Calculated properties

Ba$_7$Al$_{13}$ [P$\bar{3}$m1, #164], mercury at the aluminum position (11-fold site), 1-in-26 replacement by DFT (r2SCAN) => electronic density of states near the Fermi level (within about 0.4 eV) 0.443 states/eV per atom
Ta4MoWO12 [C2/m] by DFT (r2SCAN) (remark: doubtful) => total magnetic moment per atom 0.22 μB per atom
La$_8$Bi$_3$Te$_4$Se [R$\bar{3}$m, #166] by DFT (r2SCAN) => cell length a 9.216 Å, unit-cell parameter c 22.56 Å
Cu$_5$AgO$_2$ [Cm, #8] by BEEF-vdW => E$_{form}$ -0.19 eV atom⁻¹